r2SCAN+rVV10 run on (2×2)-O/Ru(0001) (0.25 ML, hcp hollow), C atom (in C2H5; bonded to 3 H and C) of reacted RuCpEt(CO)2 (split into C7H5O2Ru (on Ru) and C2H5 (on Ru)), coverage = 0.99/nm2 (remark: other products may be lower) finished: minimum C–H bond length = 1.09 Å, longest C-H bond distance = 1.10 Å, C–C bond length = 1.52 Å, vertical offset Δz from the highest non-H atom of the pre-adsorption surface = 1.9 Å
r2SCAN+rVV10 run on amorphous SiO2 with 4.1 OH groups/nm², C atom (in C9H24HfN3; bonded to 3 H and C; one of 3 alike) of the adsorbed product of the step O-H* + Hf(NEtMe)4 → O-Hf(NEtMe)3* + HNEtMe, coverage = 0.69/nm2 (remark: one small patch, and a learned potential made the glass; the surface is metastable, as it has a lower form; the product may have lower forms) finished: minimum C–H bond length = 1.09 Å, longest C-H bond distance = 1.10 Å, C–C bond length = 1.52 Å, vertical offset Δz from the highest non-H atom of the pre-adsorption surface = 1.3 Å
r2SCAN+rVV10 run on bare, unpassivated (001) surface of the C54 polymorph of TiSi2, C atom (bonded to 3 H and C, and to Ti of the surface; one of 2 alike) of intact adsorbed GaEt3, coverage = 0.64/nm2 (remark: the thin slab distorts; the surface is metastable, as it has a lower form; at best metastable, as a reacted form is lower) finished: minimum C–H bond length = 1.09 Å, longest C-H bond distance = 1.11 Å, C–C bond length = 1.53 Å, C–Ti bond length to the surface = 2.76 Å, vertical offset Δz from the highest non-H atom of the pre-adsorption surface = 2.7 Å
r2SCAN+rVV10 run on beta-Si3N4 (0001) (clean surface), C atom (in C3H8N; bonded to 3 H and N) of the adsorbed product of the step Hf(NEtMe)4 → Hf(NEtMe)3* + NEtMe*, coverage = 0.67/nm2 (remark: the surface is metastable, as it has a lower form; the product may have lower forms) finished: minimum C–H bond length = 1.09 Å, longest C-H bond distance = 1.10 Å, internuclear distance of the carbon-nitrogen bond = 1.45 Å, vertical offset Δz from the highest non-H atom of the pre-adsorption surface = 1.9 Å
r2SCAN+rVV10 run on hydroxylated (-111) face of monoclinic-phase HfO2 bearing 2.3 terminal and 2.3 bridging OH groups per square nanometer, C atom (in C3H5O2; bonded to 2 H and 2 C) of reacted EtCOOH (split into C3H5O2 (on Hf) and H (on O)), coverage = 0.76/nm2 (remark: other products may be lower) finished: minimum C–H bond length = 1.09 Å, longest C-H bond distance = 1.10 Å, shortest C–C bond = 1.51 Å, maximum C–C bond length = 1.52 Å, vertical offset Δz from the highest non-H atom of the pre-adsorption surface = 2.1 Å
r2SCAN+rVV10 run on clean (110)-oriented RuAl surface, C atom (bonded to 3 H, and to Al and 2 Ru of the surface) of intact adsorbed CH3, coverage = 1.00/nm2 finished: minimum C–H bond length = 1.10 Å, longest C-H bond distance = 1.12 Å, C–Al bond length to the surface = 2.26 Å, C–Ru bond length to the surface = 2.28 Å, vertical offset Δz from the highest non-H atom of the pre-adsorption surface = 1.7 Å
r2SCAN+rVV10 run on clean Mo(110) surface, C atom (in CH3; bonded to 3 H, and to 3 Mo of the surface) of the adsorbed product of the step AlMe3 → AlMe2* + Me*, coverage = 0.89/nm2 (remark: the product may have lower forms) finished: minimum C–H bond length = 1.11 Å, longest C-H bond distance = 1.12 Å, shortest adsorbate–surface C–Mo distance = 2.29 Å, maximum C–Mo bond distance to the substrate = 2.43 Å, vertical offset Δz from the highest non-H atom of the pre-adsorption surface = 1.7 Å
r2SCAN+rVV10 run on Ir(111), with a quarter layer of O in fcc hollows (2×2), C atom (bonded to 3 H and N; one of 2 alike) of intact adsorbed HNMe2, coverage 0.98 per nm² finished: minimum C–H bond length = 1.08 Å, longest C-H bond distance = 1.09 Å, internuclear distance of the carbon-nitrogen bond = 1.48 Å, vertical offset Δz from the highest non-H atom of the pre-adsorption surface = 1.8 Å
r2SCAN+rVV10 run on clean α-Al2O3(0001), C atom (in CH3; bonded to 3 H, and to Al of the surface) of reacted SiHMe3 (split into C2H7Si (on Al and O) and CH3 (on Al)), coverage = 0.73/nm2 (remark: other products may be lower) finished: minimum C–H bond length = 1.09 Å, longest C-H bond distance = 1.10 Å, C–Al bond length to the surface = 1.97 Å, vertical offset Δz from the highest non-H atom of the pre-adsorption surface = 2.6 Å
r2SCAN+rVV10 run on bare a-InGaZnO4 surface, C atom (in C6H18N3Ti; bonded to 3 H and N; one of 6 alike) of reacted Ti(NMe2)4 (split into C6H18N3Ti (on O and Zn) and C2H6N (on Ga)), coverage = 0.86/nm2 (remark: one small patch, and a learned potential made the glass; other products may be lower) finished: minimum C–H bond length = 1.09 Å, longest C-H bond distance = 1.10 Å, internuclear distance of the carbon-nitrogen bond = 1.48 Å, vertical offset Δz from the highest non-H atom of the pre-adsorption surface = 1.4 Å
r2SCAN+rVV10 run on gaseous 2-dimethylaminoethanol (Hdmae), C atom (bonded to 2 H, O and C), isolated molecule finished: minimum C–H bond length = 1.09 Å, longest C-H bond distance = 1.10 Å, internuclear distance of the carbon-oxygen bond = 1.41 Å, C–C bond length = 1.52 Å
r2SCAN+rVV10 run on clean (10-10)-oriented AlN surface, C atom (bonded to 3 H and N; C-N 1.45 Å; one of 2 alike) of intact adsorbed SiH(NMe2)3, coverage = 1.08/nm2 (remark: at best metastable, as a reacted form is lower) finished: minimum C–H bond length = 1.09 Å, longest C-H bond distance = 1.10 Å, vertical offset Δz from the highest non-H atom of the pre-adsorption surface = 5.0 Å
r2SCAN+rVV10 run on clean Cu(111) surface, C atom (bonded to 3 H and C; one of 3 alike) of intact adsorbed GaEt3, coverage = 1.14/nm2 finished: minimum C–H bond length = 1.09 Å, longest C-H bond distance = 1.10 Å, C–C bond length = 1.52 Å, vertical offset Δz from the highest non-H atom of the pre-adsorption surface = 3.1 Å
r2SCAN+rVV10 run on clean (100)-oriented TiN surface, C atom (bonded to 3 H and C) of intact adsorbed BuOH, coverage = 0.86/nm2 finished: minimum C–H bond length = 1.09 Å, longest C-H bond distance = 1.10 Å, C–C bond length = 1.52 Å, vertical offset Δz from the highest non-H atom of the pre-adsorption surface = 3.3 Å
r2SCAN+rVV10 run on ZrO2(-111) (monoclinic, clean surface), C atom (bonded to 3 H and N; one of 4 alike) of intact adsorbed SiMe2(NMe2)2, coverage = 0.75/nm2 finished: minimum C–H bond length = 1.09 Å, longest C-H bond distance = 1.10 Å, internuclear distance of the carbon-nitrogen bond = 1.49 Å, vertical offset Δz from the highest non-H atom of the pre-adsorption surface = 2.4 Å
r2SCAN+rVV10 run on clean (10-10)-oriented GaN surface, C atom (bonded to 2 H, O and C) of intact adsorbed EtOH, coverage = 1.01/nm2 (remark: at best metastable, as a reacted form is lower) finished: minimum C–H bond length = 1.09 Å, longest C-H bond distance = 1.10 Å, internuclear distance of the carbon-oxygen bond = 1.44 Å, C–C bond length = 1.51 Å, vertical offset Δz from the highest non-H atom of the pre-adsorption surface = 2.5 Å
r2SCAN+rVV10 run on clean Co(0001) surface, C atom (in C2H5; bonded to 3 H and C, and to Co of the surface) of reacted EtI (split into C2H5 (on Co) and I (on Co)), coverage = 1.19/nm2 (remark: other products may be lower) finished: minimum C–H bond length = 1.09 Å, longest C-H bond distance = 1.14 Å, C–C bond length = 1.53 Å, C–Co bond length to the surface = 2.35 Å, vertical offset Δz from the highest non-H atom of the pre-adsorption surface = 2.5 Å
r2SCAN+rVV10 run on bare NiSi(010), in the setting Pnma, whose b is the shortest axis, C atom (bonded to 3 H and C; one of 4 alike) of intact adsorbed SiH3(NiPr2), coverage 0.89 per nm² (remark: the thin slab distorts; the surface is metastable, as it has a lower form) finished: minimum C–H bond length = 1.09 Å, longest C-H bond distance = 1.10 Å, C–C bond length = 1.51 Å, vertical offset Δz from the highest non-H atom of the pre-adsorption surface = 2.4 Å
r2SCAN+rVV10 run on clean W(110) surface, C atom (in C8H23N4Ti; bonded to 3 H and N; one of 6 alike) of reacted Ti(NMe2)4 (split into C8H23N4Ti (on W) and H (on W)), coverage = 0.88/nm2 (remark: other products may be lower) finished: minimum C–H bond length = 1.09 Å, longest C-H bond distance = 1.10 Å, internuclear distance of the carbon-nitrogen bond = 1.45 Å, vertical offset Δz from the highest non-H atom of the pre-adsorption surface = 5.2 Å